Simulation summary

We ran optB88-vdW//rev-vdW-DF2 on the surface reaction HCl_ad → Cl_ad + H_ad on Mo(110) in the presence of 8.0 preadsorbed N per nm² (1.12 nm² cell) (remark: the same calculation in rev-vdW-DF2 missed its lab check on clean surfaces' barriers) and found that its reverse activation barrier from the separately adsorbed products is 1.66 eV.